DFT results

Task: estimate the PBE result for ordered Na0.5K0.5Cl (R-3m).
Answer: density 2.006 g/cm³, mean distance to the nearest neighbour 2.969 Å, lattice constant a 4.253 Å, lattice constant c 21.08 Å and mean distance from the K site to its 6 nearest neighbours 3.133 Å
Measurements on Na0.5K0.5Cl (alloy, Fm-3m) find a density of 2.0368 g/cm³ (directly measured bulk density, includes Schottky defects).

Q: What does LDA give for ordered CoNiSn0.5Si3.5 (Fmm2) (on the lattice of Co2Ni2Si7Ge)?
A: The density of states within about 0.4 eV of the Fermi level is 0.210 states/eV per atom.

Q: What does MACE-MPA-0 (machine-learned potential) give for Ge2PbC3 (P3m1) (-1.5% uniaxial strain along [0001]) (remark: doubtful: it relaxed to a cell whose proportions differ from the given one's by over 8%)?
A: The energy relative to the unstrained cell is 1.168 meV/atom and the uniaxial stress, positive in tension is -1.718 GPa.

Q: What does PBEsol give for elpasolite (dipotassium sodium hexafluoroaluminate) (+2% biaxial strain in the (111) plane)?
A: The energy relative to the unstrained cell is 2.931 meV/atom and the mean in-plane stress, positive in tension is 1.698 GPa.

Task: estimate the LDA result for nickel (Fm-3m).
Answer: bulk modulus 265 GPa
In the lab, Ni (Fm-3m) shows a bulk modulus of 186 GPa (300 K).

Task: estimate the PBE result for SrCr2P2 (Cccm).
Answer: net magnetic moment 0.0 μB/atom

Task: estimate the PBE result for TiBiFe2O6 (R3) (-2.25% uniaxial strain along [0001], other dimensions held) (remark: not the ground state).
Answer: calculated band gap 0.0 eV

Q: What does LDA give for V3Ge (P63/mmc)?
A: The net magnetic moment is 0.0 μB/atom.

Task: estimate the PET-OMat-S (machine-learned potential) result for TiTa4NbC6 (P3m1).
Answer: bulk modulus 298 GPa

Task: estimate the GFN1-xTB (tight binding) result for β-tin silicon.
Answer: density of states within about 0.2 eV of the Fermi level 0.537 states/eV per atom, mean Fermi velocity 8.022 10⁵ m/s, shear modulus (Hill average) 67.71 GPa, Young's modulus (Hill average) 170.9 GPa and energy relative to the R-3 structure 219.3 meV/atom
Measurements on Si (Fd-3m) find a shear modulus of 63.7 GPa (300 K, sqrt(C44(C11-C12)/2) from single-crystal constants) and a Young's modulus of 169 GPa (single crystal, bulk crystal).

Task: estimate the PET-MAD-S 1.6 (machine-learned potential) result for Nb5P6 (P63/mcm) (-1.5% biaxial strain in the (0001) plane).
Answer: volume 17 Å³/atom

Q: What does r2SCAN give for lithium orthoantimonate (I4/mmm) (+2.4% biaxial strain in the (001) plane, other dimensions held)?
A: The mean electronic relative permittivity is 3.879, the long-wavelength refractive index (mean over directions) is 1.970 and the birefringence (extraordinary less ordinary index) is -0.064.